First-principles data

According to r2SCAN ΔSCF on r2SCAN+rVV10 geometries, a Si atom (bonded to 2 F, and to O of the surface) of intact adsorbed SiF2 on OH-terminated α-cristobalite SiO$_{2}$(101) bearing 4.9 single Si–OH groups per square nanometer (surface coverage 0.61 nm⁻²) (remark: not checked against measurements; at best metastable, as a reacted form is lower) has a Si 2p3/2 core-level shift with respect to Si bound to 2 F atoms in gaseous SiF$_{2}$ of -1.76 eV, an initial-state contribution to the Si 2p3/2 core-level shift relative to Si bonded to 2 F in gas-phase SiF$_{2}$ of -0.50 eV and a final-state effect on the Si 2p3/2 core-electron binding energy shift from Si bonded to 2 F in gaseous SiF$_{2}$ of -1.26 eV.
According to PBEsol ΔSCF on r2SCAN+rVV10 geometries, a Si atom (in SiH; bonded to H, and to 3 Mo of the surface) of reacted SiH2Cl2 (split into SiH2 (on Mo) and 2 × Cl (on Mo)) on pristine molybdenum (110) substrate (surface coverage 0.89 nm⁻²) (remark: not checked against measurements; other products may be lower) has an E$_{B}$(Si 2p3/2) + Φ(adsorbate-free surface) − E$_{B}$(Si 2p3/2, Si bonded to 2 H and 2 Cl in SiH$_{2}$Cl$_{2}$ gas) of -4.83 eV.
At the r2SCAN ΔSCF on r2SCAN+rVV10 geometries level, a Si atom (in C2H6Si; bonded to 2 C, and to 2 O of the surface) of the adsorbed product of the step O-H* + O-SiMe2(NMe2)* → (O)2SiMe2* + HNMe2 (earlier: SiMe2(NMe2)2 binds at O-H and loses NMe2 as HNMe2) on hydroxylated α-Al2O3(0001), with 15.3 bridging OH per nm² (coverage 0.73 per nm²) (remark: not checked against measurements; the product may have lower forms) shows a XPS chemical shift of Si 2p3/2 relative to silicon bonded to 2 N and 2 C in gaseous BDMADMS of -0.75 eV, an initial-state part of the Si 2p3/2 shift (relative to Si bonded to 2 N and 2 C in gaseous SiMe2(NMe2)2) of -0.12 eV and a final-state (screening) part of the Si 2p3/2 shift (relative to Si bonded to 2 N and 2 C in gaseous SiMe2(NMe2)2) of -0.63 eV.
According to r2SCAN ΔSCF on r2SCAN+rVV10 geometries, a Si atom (in Cl3Si; bonded to 3 Cl, and to N of the surface) of the adsorbed product of the step N-H* + SiCl4 → N-SiCl3* + HCl on β-Si$_{3}$N$_{4}$(0001) surface with 6.0 NH$_{2}$ and 6.0 NH groups per nm² (surface coverage 0.67 nm⁻²) (remark: not checked against measurements; the product may have lower forms) has a Si 2p3/2 core-level shift with respect to Si bound to 4 Cl atoms in gaseous SiCl$_{4}$ of -2.82 eV, an initial-state contribution to the Si 2p3/2 core-level shift relative to Si bonded to 4 Cl in gas-phase SiCl$_{4}$ of -1.78 eV and a final-state effect on the Si 2p3/2 core-electron binding energy shift from Si bonded to 4 Cl in gaseous SiCl$_{4}$ of -1.04 eV.
According to r2SCAN ΔSCF on r2SCAN+rVV10 geometries, a Si atom (in C2H6NSi; bonded to N, and to 3 Ru of the surface) of reacted SiH3(NMe2) (split into C2H7NSi (on Ru) and 2 × H (on Ru)) on 0.25 ML O(hcp)/Ru(0001)-(2×2) (surface coverage 0.99 nm⁻²) (remark: not checked against measurements; other products may be lower) has a core-level Si 2p3/2 binding-energy shift (relative to Si bonded to 3 H and N in gaseous SiH3(NMe2), after adding the adsorbate-free surface's work function) of -1.72 eV, an initial-state part of the Si 2p3/2 shift (relative to Si bonded to 3 H and N in gaseous SiH3(NMe2), after adding the adsorbate-free surface's work function) of 1.73 eV and a final-state (screening) part of the Si 2p3/2 shift (relative to Si bonded to 3 H and N in gaseous SiH3(NMe2), after adding the adsorbate-free surface's work function) of -3.45 eV.
At the PBEsol ΔSCF on r2SCAN+rVV10 geometries level, a Si atom (in Cl2Si; bonded to 2 Cl, and to 3 Ir of the surface) of reacted SiH2Cl2 (split into Cl2Si (on Ir) and 2 × H (on Ir)) on pristine iridium (111) substrate (surface coverage 0.98 nm⁻²) (remark: not checked against measurements; other products may be lower) shows an E$_{B}$(Si 2p3/2) + Φ(adsorbate-free surface) − E$_{B}$(Si 2p3/2, Si bonded to 2 H and 2 Cl in SiH$_{2}$Cl$_{2}$ gas) of -2.40 eV.
According to PBEsol ΔSCF on r2SCAN+rVV10 geometries, a Si atom (bonded to 3 H and N; one of 3 alike) of intact adsorbed trisilylamine on bare Si(100) in the p(2×2) buckled-dimer reconstruction (surface coverage 0.85 nm⁻²) (remark: not checked against measurements; at best metastable, as a reacted form is lower) has a ΔBE(Si 2p3/2) vs. Si bonded to 3 H and N in SiH$_{3}$(NSi$_{2}$H$_{6}$)(g) of -0.61 eV.